Calculated properties

WMo3Se8 in Pmm2, on the lattice of WMo3S8 by r2SCAN+rVV10 -> mean distance to the nearest neighbour 2.495 Å, mean distance from the Se site to its 3 nearest neighbours 2.495 Å
tetragonal Y2ScAlO6 in No. 123, with the lattice vectors of La2ScAlO6 by hybrid DFT (HSE06) -> calculated smallest direct gap 3.970 eV
monoclinic GaInO3 in No. 12 by DFT-PBEsol -> calculated smallest direct gap 1.389 eV; vs experimental value: band gap = 3.3 eV (β-Ga2O3 type, approximate)
CuTe2Cl, sheet, +3.6% biaxial strain in its plane by WC -> calculated smallest direct gap 1.198 eV
tetragonal LaYSc2O6 in No. 123 by HSE03 -> calculated smallest direct gap 3.773 eV
SnGeO4 in Pmn21, -2% uniaxial strain along [100] by DFT-PBEsol -> lattice constant a 3.004 Å, lattice constant b 9.299 Å, lattice constant c 4.609 Å, density 6.587 g/cm³, mean distance to the nearest neighbour 1.942 Å, shortest distance from Sn to its first shell of neighbours 2.017 Å
orthorhombic GaNbO2Se2 in No. 65 by DFT-PBE (remark: doubtful) -> density of states within about 0.2 eV of the Fermi level 0.110 states/eV per atom
rhombohedral ZnWO3 in No. 167, +1% [11-20] uniaxial strain by DFT-PBEsol -> lattice constant a 5.422 Å, lattice constant c 12.31 Å, density 9.389 g/cm³, mean distance to the nearest neighbour 2.005 Å, shortest distance from Zn to its first shell of neighbours 2.006 Å, longest distance from Zn to its first shell of neighbours 2.013 Å
Mg2SnSiAs4 in C2 by PBE0@PBE -> calculated band gap 2.1 eV
monoclinic Mn5Se8 in No. 12 by TPSS (remark: doubtful: it includes the strain energy of another functional's geometry) -> energy of formation -0.4 eV/atom
tetragonal YTi2TaO8 in No. 119 by DFT-PBE -> hole mass (harmonic mean over directions) 3.958 m_e
rhombohedral Si2GeSn in No. 160, +2.4% [1-100] uniaxial strain by GFN1-xTB (tight binding) -> energy relative to the unstrained cell 3.463 meV/atom, uniaxial stress, positive in tension 1.808 GPa